Within DFT (LDA), orthorhombic copper dialuminide (CuAl2) (Pnma, orthorhombic) is found to have a D_calc of 4.58 g cm⁻³ and a density of states at the Fermi level of 0.30 per eV per atom. As measured, CuAl2 (θ, I4/mcm) has a density of 4.36 g/cm³. Within DFT-r2SCAN, orthorhombic SrCu2GeS4 (I222, orthorhombic) is found to have a D_calc of 4.10 g cm⁻³, an E_hull (compound itself excluded from the hull) of 50 meV atom⁻¹ and a cohesion energy of 4.05 eV/atom. Measurements on SrCu2GeS4 (trigonal) find a density of 4.12 g/cm³ (from lattice parameters, X-ray). Within DFT-r2SCAN, tetragonal AcRu2In2B (P4/mmm, tetragonal) is found to have a D_calc of 9.55 g cm⁻³, an E_hull (compound itself excluded from the hull) of 37 meV atom⁻¹, a cohesion energy of 4.94 eV/atom and a density of states at the Fermi level of 0.26 per eV per atom. rhombohedral Lu2PBr (R-3m, rhombohedral) was studied in DFT-r2SCAN, where its D_calc equals 8.33 g cm⁻³, its cohesion energy equals 4.80 eV/atom and its density of states at the Fermi level equals 0.319 per eV per atom.